DFT results

compound  symmetry  functional  result
Tl2Co2Te2Cl  Cmmm  r2SCAN+rVV10  theoretical band gap 0.31 eV
MgVO3  No. 12  r²SCAN  formation energy -2.76 eV/atom